r²SCAN+U run on Cs3NiO2(O2) (space group P-1, #2) finished: bulk modulus K = 29 GPa
r²SCAN+rVV10 run on InGeSe (space group R-3m) finished: bulk modulus K = 35 GPa